First-principles data

[PET-MAD-S 1.6 (machine-learned potential)] W5Ge3Si7 in Fmm2, uniaxial strain ∥ [100]: +2%: E_strain = 6.705 meV atom⁻¹, axial stress under uniaxial loading (tensile positive) = 7.745 GPa
[MACE-MPA-0 (machine-learned potential)] Ba2SbPO6 in Fm-3m: E_f = -2.18 eV atom⁻¹